According to rev-vdW-DF2, *CH₃O → *HCHO + *H on the Co/Si-terminated CoSi₂(110) facet (remark: the barrier may be too low, as DFT didn't follow the whole path) has a length of the breaking C-H bond in the transition state of 1.69 Å, an imaginary frequency of the transition state (magnitude, rigid slab) of 405 cm-1, a net QTAIM charge on the adsorbate in the transition state of -1.17 e and a ΔZPE‡ (forward) of -0.15 eV.
According to rev-vdW-DF2, C₂H₆_ads → C₂H₅_ads + H_ads on silicon-terminated TiSi₂(111) with the C54 structure has a length of the breaking C-H bond in the transition state of 1.84 Å, an imaginary frequency of the transition state (magnitude, rigid slab) of 296 cm-1, a net QTAIM charge on the adsorbate in the transition state of -0.69 e and a ΔZPE‡ (forward) of -0.14 eV.
At the rev-vdW-DF2 level, the reaction CHCHCHCHCHC* → CCHCHCHCHC* + H* on Rh(111) shows a length of the breaking C-H bond in the transition state of 1.59 Å, an imaginary frequency of the transition state (magnitude, rigid slab) of 787 cm-1, a net QTAIM charge on the adsorbate in the transition state of -0.60 e and a ΔZPE‡ (forward) of -0.12 eV.
At the rev-vdW-DF2 level, the reaction cyclo[CH2CH2CH2CHCH2CH2CHCH]* → cod* + H* on Si-terminated PtSi(011) (axes b < a < c) (cod: 1,5-cyclooctadiene) shows a length of the breaking C-H bond in the transition state of 1.16 Å, an imaginary frequency of the transition state (magnitude, rigid slab) of 62 cm-1, a net QTAIM charge on the adsorbate in the transition state of -0.88 e and a ΔZPE‡ (forward) of -0.12 eV.
According to rev-vdW-DF2, the reaction CH3NH2* → CH2NH2* + H* on Si-terminated HfSi(210) (axes b < c < a) has a length of the breaking C-H bond in the transition state of 1.71 Å, an imaginary frequency of the transition state (magnitude, rigid slab) of 927 cm-1, a net QTAIM charge on the adsorbate in the transition state of -0.43 e and a ΔZPE‡ (forward) of -0.19 eV.
According to rev-vdW-DF2, the reaction CH2CO* + O* → CHCO* + OH* on Ni(111) has a length of the breaking C-H bond in the transition state of 1.45 Å, a length of the forming H-O bond in the transition state of 1.25 Å, an imaginary frequency of the transition state (magnitude, rigid slab) of 1556 cm-1, a net QTAIM charge on the adsorbate in the transition state of -1.31 e and a ΔZPE‡ (forward) of -0.15 eV.
At the rev-vdW-DF2 level, the reaction CH3C(C)CH3* → CH3C(C)CH2* + H* on Al-terminated Al3Ti(110) shows a length of the breaking C-H bond in the transition state of 1.77 Å, an imaginary frequency of the transition state (magnitude, rigid slab) of 733 cm-1, a net QTAIM charge on the adsorbate in the transition state of -2.10 e and a ΔZPE‡ (forward) of -0.20 eV.
According to rev-vdW-DF2, the reaction cyclo[CH2CH2CH2CH2CHCH]* → cyclo[CH2CH2CH2CHCHCH]* + H* on Si-terminated tetragonal MoSi2(112) has a length of the breaking C-H bond in the transition state of 1.39 Å, an imaginary frequency of the transition state (magnitude, rigid slab) of 750 cm-1, a net QTAIM charge on the adsorbate in the transition state of -0.74 e and a ΔZPE‡ (forward) of -0.18 eV.
At the rev-vdW-DF2 level, the reaction CHCNCH* → CHCNC* + H* on Al/Ir-terminated IrAl(110) shows a length of the breaking C-H bond in the transition state of 1.51 Å, an imaginary frequency of the transition state (magnitude, rigid slab) of 1162 cm-1, a net QTAIM charge on the adsorbate in the transition state of -1.39 e and a ΔZPE‡ (forward) of -0.19 eV.
At the rev-vdW-DF2 level, the surface reaction CH₃CH₂CH₂CH_ads → CH₃CH₂CH₂C_ads + H_ads on single-crystal Ru(0001) shows a length of the breaking C-H bond in the transition state of 1.44 Å, an imaginary frequency of the transition state (magnitude, rigid slab) of 526 cm-1, a net QTAIM charge on the adsorbate in the transition state of -0.41 e and a ΔZPE‡ (forward) of -0.08 eV.
According to rev-vdW-DF2, the reaction cyclo[CCH2CH2CHCHCH2CH2CH]* → cyclo[CCH2CH2CHCHCHCH2CH]* + H* on Al-terminated θ-CuAl2(001) has a length of the breaking C-H bond in the transition state of 1.63 Å, an imaginary frequency of the transition state (magnitude, rigid slab) of 921 cm-1, a net QTAIM charge on the adsorbate in the transition state of -2.90 e and a ΔZPE‡ (forward) of -0.22 eV.
According to rev-vdW-DF2, splitting of chemisorbed CH₃N into adsorbed CH₂N and a hydrogen adatom on Al-terminated RuAl(100) has a length of the breaking C-H bond in the transition state of 1.69 Å, an imaginary frequency of the transition state (magnitude, rigid slab) of 614 cm-1, a net QTAIM charge on the adsorbate in the transition state of -1.68 e and a ΔZPE‡ (forward) of -0.14 eV.
According to rev-vdW-DF2, the reaction CH2CHC* + O* → CHCHC* + OH* on Ir(211) has a length of the breaking C-H bond in the transition state of 1.48 Å, a length of the forming H-O bond in the transition state of 1.37 Å, an imaginary frequency of the transition state (magnitude, rigid slab) of 1625 cm-1, a net QTAIM charge on the adsorbate in the transition state of -1.04 e and a ΔZPE‡ (forward) of -0.17 eV.
According to rev-vdW-DF2, the reaction CH₃NCH* + O* → CH₃NC* + OH* on the Mo(321) surface has a length of the breaking C-H bond in the transition state of 1.46 Å, a length of the forming H-O bond in the transition state of 1.19 Å, an imaginary frequency of the transition state (magnitude, rigid slab) of 1324 cm-1, a net QTAIM charge on the adsorbate in the transition state of -1.80 e and a ΔZPE‡ (forward) of -0.13 eV.
At the rev-vdW-DF2 level, the surface reaction Pt(CH₃)₂_ads → Pt(CH₂)(CH₃)_ads + H_ads on single-crystal Pt(111) (remark: a stray imaginary mode, so a lower structure may lie near) shows a length of the breaking C-H bond in the transition state of 1.46 Å, an imaginary frequency of the transition state (magnitude, rigid slab) of 785 cm-1, a net QTAIM charge on the adsorbate in the transition state of 0.22 e and a ΔZPE‡ (forward) of -0.14 eV.
According to rev-vdW-DF2, the reaction CH3CH* → CH3C* + H* on N/Ti-terminated TiN(100) has a length of the breaking C-H bond in the transition state of 2.04 Å, an imaginary frequency of the transition state (magnitude, rigid slab) of 358 cm-1, a net QTAIM charge on the adsorbate in the transition state of -0.36 e and a ΔZPE‡ (forward) of -0.16 eV.
According to rev-vdW-DF2, *CH₃NCH₂ → *CH₃NCH + *H on the Si/Ti-terminated Ti₅Si₃(0001) facet (remark: the program warned about an electronic state) has a length of the breaking C-H bond in the transition state of 1.68 Å, an imaginary frequency of the transition state (magnitude, rigid slab) of 784 cm-1, a net QTAIM charge on the adsorbate in the transition state of -1.51 e and a ΔZPE‡ (forward) of -0.12 eV.
At the rev-vdW-DF2 level, the reaction Mo(C6H6)* → Mo(cyclo[CCHCHCHCHCH])* + H* on Mo/N-terminated β-Mo2N(001) shows a length of the breaking C-H bond in the transition state of 1.63 Å, an imaginary frequency of the transition state (magnitude, rigid slab) of 1028 cm-1, a net QTAIM charge on the adsorbate in the transition state of -0.29 e and a ΔZPE‡ (forward) of -0.15 eV.
At the rev-vdW-DF2 level, the reaction Ni(iPr-amd)2* → Ni(CH3CH(CH3)NC(CH3)NC(CH3)CH3)(iPr-amd)* + H* on Al/Ni-terminated NiAl(110) precovered with 12.2 Al per nm² (1.64 nm² cell, iPr-amd: N,N'-diisopropylacetamidinate) (remark: the surface itself rearranges) shows a length of the breaking C-H bond in the transition state of 1.59 Å, an imaginary frequency of the transition state (magnitude, rigid slab) of 300 cm-1 and a net QTAIM charge on the adsorbate in the transition state of -2.39 e.
According to rev-vdW-DF2, the surface reaction CH₃NC_ads → CH₂NC_ads + H_ads on single-crystal Cu(111) has a length of the breaking C-H bond in the transition state of 1.96 Å, an imaginary frequency of the transition state (magnitude, rigid slab) of 565 cm-1, a net QTAIM charge on the adsorbate in the transition state of -0.53 e and a ΔZPE‡ (forward) of -0.21 eV.
According to rev-vdW-DF2, the reaction chd* → cyclo[CH2CHCHCHCHCH]* + H* on Al-terminated γ-TiAl(110) (chd: 1,3-cyclohexadiene) has a length of the breaking C-H bond in the transition state of 1.61 Å, an imaginary frequency of the transition state (magnitude, rigid slab) of 1130 cm-1, a net QTAIM charge on the adsorbate in the transition state of -1.03 e and a ΔZPE‡ (forward) of -0.21 eV.
According to rev-vdW-DF2, the elementary step CH₃C(N)NC(CH₂)CH₂* → CH₂C(CH₂)NC(CH₂)N* + H* on the Ni-terminated (100) surface of δ-Ni₂Si (axes b < a < c) has a length of the breaking C-H bond in the transition state of 1.77 Å, an imaginary frequency of the transition state (magnitude, rigid slab) of 613 cm-1, a net QTAIM charge on the adsorbate in the transition state of -1.64 e and a ΔZPE‡ (forward) of -0.20 eV.
According to rev-vdW-DF2, splitting of chemisorbed CH₃NH into adsorbed CH₂NH and a hydrogen adatom on Si-terminated NbSi₂(10-12) has a length of the breaking C-H bond in the transition state of 1.63 Å, an imaginary frequency of the transition state (magnitude, rigid slab) of 851 cm-1, a net QTAIM charge on the adsorbate in the transition state of -0.96 e and a ΔZPE‡ (forward) of -0.18 eV.
According to rev-vdW-DF2, the reaction Rh(CH2CHCH2)3* → Rh(CH2CHCH2)2(CH2CCH2)* + H* on Si-terminated MnP-type RhSi(011) (axes b < a < c) has a length of the breaking C-H bond in the transition state of 1.71 Å, an imaginary frequency of the transition state (magnitude, rigid slab) of 603 cm-1, a net QTAIM charge on the adsorbate in the transition state of -0.94 e and a ΔZPE‡ (forward) of -0.18 eV.